Computed values

LuVO3 (space group Pnma) / r2SCAN+DMFT at 600 K, paramagnetic / largest unscreened (instantaneous) local moment along one axis within DMFT 2.12 μB / max. long-lived local moment mz (DMFT, PM phase) 1.92 μB / paramagnetic DFT+DMFT gap 1.3 eV
orthorhombic MnK2S2 (space group Ibam) / r2SCAN+DMFT at 600 K, paramagnetic / largest unscreened (instantaneous) local moment along one axis within DMFT 4.73 μB / max. long-lived local moment mz (DMFT, PM phase) 4.69 μB / paramagnetic DFT+DMFT gap 3.12 eV
rhombohedral VAlO3 (space group R-3) / PBEsol+DMFT at 600 K, paramagnetic / largest unscreened (instantaneous) local moment along one axis within DMFT 2.15 μB / max. long-lived local moment mz (DMFT, PM phase) 1.93 μB / paramagnetic DFT+DMFT gap 0.73 eV
schafarzikite-type NiSb2O4 / PBEsol+DMFT at 600 K, paramagnetic / largest unscreened (instantaneous) local moment along one axis within DMFT 1.91 μB / max. long-lived local moment mz (DMFT, PM phase) 1.88 μB / paramagnetic DFT+DMFT gap 2.91 eV
orthorhombic Ni3As2O8 (space group Cmce) / PBEsol+DMFT at 600 K, paramagnetic / largest unscreened (instantaneous) local moment along one axis within DMFT 1.91 μB / max. long-lived local moment mz (DMFT, PM phase) 1.88 μB / paramagnetic DFT+DMFT gap 4.1 eV
monoclinic MnF3 (space group C2/c) / PBEsol+DMFT at 600 K, paramagnetic / largest unscreened (instantaneous) local moment along one axis within DMFT 3.97 μB / max. long-lived local moment mz (DMFT, PM phase) 3.92 μB / paramagnetic DFT+DMFT gap 2.7 eV
orthorhombic Co7O12As2 (space group Imma) / PBEsol+DMFT at 600 K, paramagnetic / largest unscreened (instantaneous) local moment along one axis within DMFT 2.90 μB / max. long-lived local moment mz (DMFT, PM phase) 2.88 μB / paramagnetic DFT+DMFT gap 2.68 eV
α-V2CoO6 (space group C2/m) / r2SCAN+DMFT at 600 K, paramagnetic / largest unscreened (instantaneous) local moment along one axis within DMFT 2.86 μB / max. long-lived local moment mz (DMFT, PM phase) 2.82 μB / paramagnetic DFT+DMFT gap 2.46 eV
SmMnO3 (space group Pnma) / PBEsol+DMFT at 600 K, paramagnetic (remark: 4f moments left out; 4f levels left out) / largest unscreened (instantaneous) local moment along one axis within DMFT 3.96 μB / max. long-lived local moment mz (DMFT, PM phase) 3.87 μB / DMFT gap in the paramagnetic phase 1.2 eV
grattarolaite (Fe3O7P) / PBEsol+DMFT at 600 K, paramagnetic / largest unscreened (instantaneous) local moment along one axis within DMFT 4.74 μB / max. long-lived local moment mz (DMFT, PM phase) 4.71 μB / paramagnetic DFT+DMFT gap 4.6 eV
double perovskite WFeCa2O6 / PBEsol+DMFT at 600 K, paramagnetic / largest unscreened (instantaneous) local moment along one axis within DMFT 3.85 μB / max. long-lived local moment mz (DMFT, PM phase) 3.82 μB / paramagnetic DFT+DMFT gap 1.4 eV
orthorhombic Cu3GdSr2O7 (space group Pmmm) / r2SCAN+DMFT at 600 K, paramagnetic / largest unscreened (instantaneous) local moment along one axis within DMFT 0.87 μB / max. long-lived local moment mz (DMFT, PM phase) 0.31 μB / paramagnetic DFT+DMFT gap 0.0 eV
LiFeOF2 (space group C2/c) / PBEsol+DMFT at 600 K, paramagnetic / largest unscreened (instantaneous) local moment along one axis within DMFT 4.82 μB / max. long-lived local moment mz (DMFT, PM phase) 4.80 μB / paramagnetic DFT+DMFT gap 4.24 eV
orthorhombic V3SrO7 (space group Pmmn) / r2SCAN+DMFT at 600 K, paramagnetic / largest unscreened (instantaneous) local moment along one axis within DMFT 1.58 μB / max. long-lived local moment mz (DMFT, PM phase) 1.01 μB / paramagnetic DFT+DMFT gap 1.42 eV
monoclinic CrMgBaF7 (space group P21/c) / r2SCAN+DMFT at 600 K, paramagnetic / largest unscreened (instantaneous) local moment along one axis within DMFT 3.01 μB / max. long-lived local moment mz (DMFT, PM phase) 2.93 μB / paramagnetic DFT+DMFT gap 4.94 eV
cubic Fe2O3 (space group Ia-3) / PBEsol+DMFT at 600 K, paramagnetic / largest unscreened (instantaneous) local moment along one axis within DMFT 4.75 μB / max. long-lived local moment mz (DMFT, PM phase) 4.72 μB / paramagnetic DFT+DMFT gap 4.0 eV [measured: band gap = 1.9 eV (β)]